At the LC-ωPBE level, hexagonal diamond silicon shows a theoretical VBM–CBM gap of 5.26 eV. In experiments on Si (P63/mmc), the optical gap is 1.2 eV (4H, single crystal).
According to r2SCAN meta-GGA, orthorhombic Ni<sub>3</sub>GeSi<sub>2</sub> (Pmm2) (+4.5% shear strain between [001] and [100]) has a density of states N(E) averaged over approximately E<sub>F</sub> ± 0.4 eV of 0.284 states/eV per atom, an elastic strain energy of 8.715 meV per atom and a shear stress τ of 5.144 GPa.
According to MS1, monoclinic Zn<sub>2</sub>Al<sub>2</sub>N<sub>2</sub>SO (Pm) has a V/N of 13.0 A^3/atom.
According to r2SCAN meta-GGA, trigonal Mg<sub>7</sub>Bi<sub>2</sub> (P-31m) (on the lattice of In7Bi2) has an average nearest-neighbour interatomic distance of 3.340 Å and an average distance from the Mg site to its 12 nearest neighbors of 3.402 Å.
At the r2SCAN meta-GGA level, FeCo (R-3m) (remark: doubtful: it relaxed to a cell whose proportions differ from the given one's by over 8%) shows a ΔH<sub>f</sub> of -0.01 eV/atom.
According to SOGGA, orthorhombic La<sub>2</sub>FePdGe<sub>4</sub> (Amm2) (spins alternating (100) planes) (remark: doubtful: it includes the strain energy of another functional's geometry) has an E − E<sub>FM</sub> (reference started ferromagnetic) of -52.37 meV per Fe atom.
According to LDA (VWN), beta-brass (CuZn) has a density of states N(E) averaged over approximately E<sub>F</sub> ± 0.2 eV of 0.244 states/eV per atom and a mean Fermi velocity ⟨v<sub>F</sub>⟩ of 13.58 10⁵ m/s.
According to HSE06 hybrid DFT, MgYAg2 (P63/mmc) has a theoretical VBM–CBM gap of 0.00 eV.